Calculated properties

## Cs2SrMnI4Br2 (space group No. 139)
MACE-MPA-0 (machine-learned potential) results
E_form: -1.55 eV atom⁻¹

## W3MoS8 (space group No. 25)
DFT (r2SCAN) results
remark: doubtful: it includes the strain energy of another functional's geometry
E_form: -0.92 eV atom⁻¹